formula & space group & case & functional & formation energy from the elements [eV atom⁻¹] & expt. \\
\hline
hexagonal LaOs₂B₂ & P6₂22, No. 180 & - & r2SCAN+rVV10 & -0.41 & - \\
tetragonal SrCa₂SbI₃ & P4/mmm, No. 123 & - & r²SCAN & -1.68 & - \\
trigonal Li₃Zr₆O₂ & P3̄m1, No. 164 & - & r²SCAN & -1.00 & - \\
pyrite-type NiP₂ & - & - & r²SCAN & -0.43 & NiP2 (C2/c): formation enthalpy = -129.3 kJ/mol (298 K, relative to white phosphorus) \\
hexagonal ordered W₀.₅Mo₀.₅B₂ & P6̄m2, No. 187 & without spin polarization & r²SCAN & -0.36 & - \\
tetragonal BeIn₂S₄ & I4̄, No. 82 & - & HSE & -0.80 & - \\
rhombohedral B₁₅PN₁₆ & R3m, No. 160 & - & HSE06+D3 & -1.25 & - \\
trigonal Li₅Mo₇Si₄N₁₈ & P3m1, No. 156 & - & GGA-PBEsol & -0.84 & - \\
rhombohedral NdAuS₂ & R3̄m, No. 166 & - & r2SCAN+rVV10 & -1.39 & - \\
monoclinic SrCa₂Ni₃Ir₃ & C2/m, No. 12 & - & r²SCAN & -0.32 & - \\
tetragonal Ba₂Os₂Cu₄As₃P₂ & I4/mmm, No. 139 & - & r²SCAN & -0.55 & - \\
monoclinic VRhIr₂Pt₂ & C2/m, No. 12 & - & r²SCAN & -0.36 & - \\
rhombohedral CsZrTe₂ & R3̄m, No. 166 & - & r2SCAN+rVV10 & -1.17 & - \\
tetragonal Cs₃Ba₇N & P4/mbm, No. 127 & - & GGA-PBEsol & 0.02 & - \\
MnGa15As15Te & R3m & - & r²SCAN & -0.44 & - \\
hexagonal K₂Sc₆Te₉ & P6̄2m, No. 189 & - & GGA-PBEsol & -1.25 & - \\
monoclinic Bi₂Al₈O₁₅ & C2/c, No. 15 & - & r²SCAN & -2.88 & - \\
rhombohedral Al₃MoO₆ & R3̄, No. 148 & - & r2SCAN+U & -3.01 & - \\
monoclinic Mg₅Tl₂In₁₂Si₅Sb₄P₂₀ & C2, No. 5 & - & r²SCAN & -0.38 & - \\
In7AlP8 & F-43m & - & r2SCAN+rVV10 & -0.39 & - \\
orthorhombic CaBiMgO₂(AsO₄) & Pnma, No. 62 & - & PBE0 & -2.07 & - \\
rosiaite-type NiSb₂O₆ & P3̄1m, No. 162 & - & r2SCAN+U & -1.52 & - \\
monoclinic Cs₂CaP₂S₆ & P2₁/c, No. 14 & - & r2SCAN+rVV10 & -1.23 & - \\
tetragonal PbCdBr₄ & I4₁/a, No. 88 & - & r2SCAN+rVV10 & -1.01 & - \\